Q: What does DFT (r2SCAN) give for MgS [Pmmn]?
A: The 3p-projected electron count per S site in the occupied bands is 5.5 and the normalized first moment of the occupied S 3p projected density of states about the VBM is -1.24 eV.

Task: estimate the DFT (r2SCAN) result for Ga₈Pd₂Ir [C2/m].
Answer: 5d-projected electron count per Ir site in the occupied bands 8.1, normalized first moment of the occupied Ir 5d projected density of states about EF -3.34 eV, 4d-projected electron count per Pd site in the occupied bands 9.3, normalized first moment of the occupied Pd 4d projected density of states about EF -3.77 eV, 4s-projected electron count per Ga site in the occupied bands 1.1 and normalized first moment of the occupied Ga 4s projected density of states about EF -6.63 eV

Task: estimate the DFT (r2SCAN) result for TaFeB3 [Cmcm].
Answer: 5d-projected electron count per Ta site in the occupied bands 4.0, normalized first moment of the occupied Ta 5d projected density of states about EF -5.03 eV, 3d-projected electron count per Fe site in the occupied bands 6.8, normalized first moment of the occupied Fe 3d projected density of states about EF -2.72 eV, 2p-projected electron count per B site in the occupied bands 2.6 and normalized first moment of the occupied B 2p projected density of states about EF -6.13 eV

Q: What does DFT (r2SCAN) give for ZrCrInS₃ [Cmcm]?
A: The 5s-projected electron count per In site in the occupied bands is 1.7, the normalized first moment of the occupied In 5s projected density of states about EF is -4.55 eV, the 5p-projected electron count per In site in the occupied bands is 1.2, the 3d-projected electron count per Cr site in the occupied bands is 4.9, the normalized first moment of the occupied Cr 3d projected density of states about EF is -2.40 eV and the 4d-projected electron count per Zr site in the occupied bands is 2.7.

Task: estimate the DFT (r2SCAN) result for Ho₂SrO₄ [Pnma].
Answer: 5d-projected electron count per Ho site in the occupied bands 1.3, normalized first moment of the occupied Ho 5d projected density of states about the VBM -2.06 eV, 2p-projected electron count per O site in the occupied bands 5.0 and normalized first moment of the occupied O 2p projected density of states about the VBM -1.44 eV

Task: estimate the DFT (r2SCAN) result for NbGd₂KO₆ [C2/m].
Answer: 3p-projected electron count per K site in the occupied bands 5.9, normalized first moment of the occupied K 3p projected density of states about the VBM -12.00 eV, 5d-projected electron count per Gd site in the occupied bands 1.2, normalized first moment of the occupied Gd 5d projected density of states about the VBM -2.53 eV, 4f-projected electron count per Gd site in the occupied bands 7.1 and normalized first moment of the occupied Gd 4f projected density of states about the VBM -2.25 eV

Task: estimate the DFT (r2SCAN) result for TiZn₂ON₂ [Cmc2₁].
Answer: 2p-projected electron count per N site in the occupied bands 4.6 and normalized first moment of the occupied N 2p projected density of states about the VBM -2.50 eV

Task: estimate the DFT (r2SCAN) result for GaZn₂PtY [Imm2].
Answer: 4s-projected electron count per Ga site in the occupied bands 1.4, normalized first moment of the occupied Ga 4s projected density of states about EF -6.73 eV, 4p-projected electron count per Ga site in the occupied bands 2.9 and normalized first moment of the occupied Ga 4p projected density of states about EF -3.38 eV

Q: What does DFT (r2SCAN) give for Ac₂OS₂ [P2₁/c]?
A: The 3p-projected electron count per S site in the occupied bands is 4.6 and the normalized first moment of the occupied S 3p projected density of states about the VBM is -1.28 eV.

Q: What does r2SCAN+U give for TaScNi₂O₆ [R3]?
A: The 3d-projected electron count per Ni site in the occupied bands is 8.2, the normalized first moment of the occupied Ni 3d projected density of states about the VBM is -2.58 eV, the 3d-projected electron count per Sc site in the occupied bands is 1.2, the normalized first moment of the occupied Sc 3d projected density of states about the VBM is -3.24 eV, the 5d-projected electron count per Ta site in the occupied bands is 2.3 and the normalized first moment of the occupied Ta 5d projected density of states about the VBM is -4.32 eV.

Q: What does r2SCAN+rVV10 give for C₁₀H₁₂Br₂O₄ [P2₁/c]?
A: The 2p-projected electron count per C site in the occupied bands is 2.7, the normalized first moment of the occupied C 2p projected density of states about the VBM is -4.65 eV, the 1s-projected electron count per H site in the occupied bands is 0.7, the normalized first moment of the occupied H 1s projected density of states about the VBM is -5.05 eV, the 2p-projected electron count per O site in the occupied bands is 4.5 and the normalized first moment of the occupied O 2p projected density of states about the VBM is -3.35 eV.

Q: What does DFT (r2SCAN) give for Cu₅Pt₆ [P1]?
A: The 5d-projected electron count per Pt site in the occupied bands is 9.0, the normalized first moment of the occupied Pt 5d projected density of states about EF is -3.35 eV, the 3d-projected electron count per Cu site in the occupied bands is 9.8 and the normalized first moment of the occupied Cu 3d projected density of states about EF is -2.39 eV.

Task: estimate the r2SCAN+rVV10 result for BiAg₂Rb₄Sb [Amm2].
Answer: 4p-projected electron count per Rb site in the occupied bands 6.0, normalized first moment of the occupied Rb 4p projected density of states about the VBM -11.96 eV, 4d-projected electron count per Ag site in the occupied bands 9.9, normalized first moment of the occupied Ag 4d projected density of states about the VBM -3.82 eV, 6s-projected electron count per Bi site in the occupied bands 1.8 and normalized first moment of the occupied Bi 6s projected density of states about the VBM -9.64 eV

Task: estimate the DFT (r2SCAN) result for Nb₄Hf₂C₃As₃ [C2/c].
Answer: 5d-projected electron count per Hf site in the occupied bands 3.0, 4d-projected electron count per Nb site in the occupied bands 4.1, normalized first moment of the occupied Nb 4d projected density of states about EF -3.46 eV, 2p-projected electron count per C site in the occupied bands 3.2, normalized first moment of the occupied C 2p projected density of states about EF -4.25 eV and 4s-projected electron count per As site in the occupied bands 1.5

Q: What does r2SCAN+U give for GaInNiF₆ [P312]?
A: The 4s-projected electron count per Ga site in the occupied bands is 0.4, the normalized first moment of the occupied Ga 4s projected density of states about the VBM is -7.68 eV, the 4p-projected electron count per Ga site in the occupied bands is 0.6, the normalized first moment of the occupied Ga 4p projected density of states about the VBM is -5.67 eV, the 2p-projected electron count per F site in the occupied bands is 5.6 and the normalized first moment of the occupied F 2p projected density of states about the VBM is -4.54 eV.

Task: estimate the DFT (r2SCAN) result for CuZr₆C₄ [Cmcm].
Answer: 4d-projected electron count per Zr site in the occupied bands 2.9, normalized first moment of the occupied Zr 4d projected density of states about EF -2.51 eV, 3d-projected electron count per Cu site in the occupied bands 9.6, normalized first moment of the occupied Cu 3d projected density of states about EF -3.55 eV, 2p-projected electron count per C site in the occupied bands 3.3 and normalized first moment of the occupied C 2p projected density of states about EF -2.80 eV

Q: What does r2SCAN+rVV10 give for TcCd₂I₈ [C2/m]?
A: The 4d-projected electron count per Cd site in the occupied bands is 10, the normalized first moment of the occupied Cd 4d projected density of states about the VBM is -8.12 eV, the 4d-projected electron count per Tc site in the occupied bands is 5.5, the normalized first moment of the occupied Tc 4d projected density of states about the VBM is -3.02 eV, the 5p-projected electron count per I site in the occupied bands is 5.3 and the normalized first moment of the occupied I 5p projected density of states about the VBM is -1.87 eV.

Q: What does r2SCAN+rVV10 give for Ca₂AtBr₃ [R3̄m]?
A: The 6p-projected electron count per At site in the occupied bands is 5.6, the normalized first moment of the occupied At 6p projected density of states about the VBM is -0.63 eV, the 4p-projected electron count per Br site in the occupied bands is 5.7 and the normalized first moment of the occupied Br 4p projected density of states about the VBM is -1.92 eV.

Task: estimate the DFT (r2SCAN) result for InAu₄Sb₂ [P1̄].
Answer: 5s-projected electron count per Sb site in the occupied bands 1.8, normalized first moment of the occupied Sb 5s projected density of states about EF -9.35 eV, 5p-projected electron count per Sb site in the occupied bands 3.4 and normalized first moment of the occupied Sb 5p projected density of states about EF -3.57 eV

Q: What does DFT (r2SCAN) give for Ca₂LiGe₃ [Pnnm]?
A: The 4s-projected electron count per Ge site in the occupied bands is 1.5, the normalized first moment of the occupied Ge 4s projected density of states about EF is -8.41 eV, the 4p-projected electron count per Ge site in the occupied bands is 3.5 and the normalized first moment of the occupied Ge 4p projected density of states about EF is -2.39 eV.

Task: estimate the DFT (r2SCAN) result for Na2HBO2 [Cmcm].
Answer: 1s-projected electron count per H site in the occupied bands 1.1, normalized first moment of the occupied H 1s projected density of states about the VBM -3.10 eV, 2p-projected electron count per B site in the occupied bands 1.4, normalized first moment of the occupied B 2p projected density of states about the VBM -3.78 eV, 2p-projected electron count per O site in the occupied bands 5.1 and normalized first moment of the occupied O 2p projected density of states about the VBM -2.12 eV

Q: What does DFT (r2SCAN) give for InAu₆Zr [C2/m]?
A: The 5p-projected electron count per In site in the occupied bands is 2.5 and the normalized first moment of the occupied In 5p projected density of states about EF is -4.14 eV.

Q: What does r2SCAN+U give for KCr(PO4)F [Pna21]?
A: The 2p-projected electron count per O site in the occupied bands is 5.1, the normalized first moment of the occupied O 2p projected density of states about the VBM is -3.46 eV, the 2p-projected electron count per F site in the occupied bands is 5.6 and the normalized first moment of the occupied F 2p projected density of states about the VBM is -5.19 eV.

Task: estimate the DFT (r2SCAN) result for Sn₃GaPd₄La₂ [P4̄m2].
Answer: 4s-projected electron count per Ga site in the occupied bands 1.2, normalized first moment of the occupied Ga 4s projected density of states about EF -6.29 eV, 4p-projected electron count per Ga site in the occupied bands 2.1, normalized first moment of the occupied Ga 4p projected density of states about EF -2.65 eV, 5s-projected electron count per Sn site in the occupied bands 1.3 and normalized first moment of the occupied Sn 5s projected density of states about EF -7.72 eV

Task: estimate the DFT (r2SCAN) result for Sn2P [Cmcm].
Answer: 5s-projected electron count per Sn site in the occupied bands 1.6, normalized first moment of the occupied Sn 5s projected density of states about EF -6.84 eV, 5p-projected electron count per Sn site in the occupied bands 2.2, normalized first moment of the occupied Sn 5p projected density of states about EF -3.93 eV, 3p-projected electron count per P site in the occupied bands 3.7 and normalized first moment of the occupied P 3p projected density of states about EF -3.60 eV

Q: What does DFT (r2SCAN) give for Cs₂CaTe₂O₆ [R3̄m]?
A: The 5p-projected electron count per Cs site in the occupied bands is 6.0, the normalized first moment of the occupied Cs 5p projected density of states about the VBM is -6.69 eV, the 5s-projected electron count per Te site in the occupied bands is 1.2, the normalized first moment of the occupied Te 5s projected density of states about the VBM is -7.75 eV, the 5p-projected electron count per Te site in the occupied bands is 2.0 and the normalized first moment of the occupied Te 5p projected density of states about the VBM is -3.61 eV.

Task: estimate the r2SCAN+U result for Cu₃(PO₄)₂·H₂O [C2/c].
Answer: 3d-projected electron count per Cu site in the occupied bands 9.2, normalized first moment of the occupied Cu 3d projected density of states about the VBM -3.30 eV, 1s-projected electron count per H site in the occupied bands 0.4, normalized first moment of the occupied H 1s projected density of states about the VBM -7.31 eV, 3p-projected electron count per P site in the occupied bands 1.0 and normalized first moment of the occupied P 3p projected density of states about the VBM -5.34 eV

Q: What does DFT (r2SCAN) give for LuAg(CO3)2 [C2/c]?
A: The 4d-projected electron count per Ag site in the occupied bands is 9.9, the normalized first moment of the occupied Ag 4d projected density of states about the VBM is -1.52 eV, the 5d-projected electron count per Lu site in the occupied bands is 1.2, the normalized first moment of the occupied Lu 5d projected density of states about the VBM is -4.90 eV, the 4f-projected electron count per Lu site in the occupied bands is 14 and the normalized first moment of the occupied Lu 4f projected density of states about the VBM is -2.75 eV.

Q: What does DFT (r2SCAN) give for Al₃PtIr₂Zr₃ [P6̄2m]?
A: The 4d-projected electron count per Zr site in the occupied bands is 3.0, the normalized first moment of the occupied Zr 4d projected density of states about EF is -2.76 eV, the 5d-projected electron count per Ir site in the occupied bands is 8.0, the normalized first moment of the occupied Ir 5d projected density of states about EF is -3.23 eV, the 5d-projected electron count per Pt site in the occupied bands is 9.0 and the normalized first moment of the occupied Pt 5d projected density of states about EF is -4.40 eV.

Task: estimate the DFT (r2SCAN) result for Pd₅FeSe [P4/mmm].
Answer: 3d-projected electron count per Fe site in the occupied bands 6.3, normalized first moment of the occupied Fe 3d projected density of states about EF -4.29 eV, 4d-projected electron count per Pd site in the occupied bands 9.3, normalized first moment of the occupied Pd 4d projected density of states about EF -3.12 eV, 4p-projected electron count per Se site in the occupied bands 4.3 and normalized first moment of the occupied Se 4p projected density of states about EF -5.48 eV

Q: What does DFT (r2SCAN) give for AlScGe₂ [I4/mmm]?
A: The 3d-projected electron count per Sc site in the occupied bands is 2.0, the normalized first moment of the occupied Sc 3d projected density of states about EF is -2.62 eV, the 3p-projected electron count per Al site in the occupied bands is 2.1, the normalized first moment of the occupied Al 3p projected density of states about EF is -5.39 eV, the 4s-projected electron count per Ge site in the occupied bands is 1.5 and the normalized first moment of the occupied Ge 4s projected density of states about EF is -8.56 eV.

Q: What does DFT (r2SCAN) give for Ru₅Nb₃ [Cmmm]?
A: The 4d-projected electron count per Nb site in the occupied bands is 4.0, the normalized first moment of the occupied Nb 4d projected density of states about EF is -3.07 eV, the 4d-projected electron count per Ru site in the occupied bands is 7.2 and the normalized first moment of the occupied Ru 4d projected density of states about EF is -2.74 eV.